DFT results

Calculations on Ba3YGa2O8 (C2/m) with r2SCAN shifted to the HSE06 gap yield a refractive index at 589 nm (along b) of 1.84, a refractive index at 589 nm (along c) of 1.93 and a refractive index at 589 nm (perpendicular to the bc plane) of 2.14. Calculations on Y$_{5}$Pt$_{2}$In$_{4}$ (Pbam, No. 55) with r²SCAN yield a states at Fermi level with spin-orbit coupling of 0.52 per eV per atom.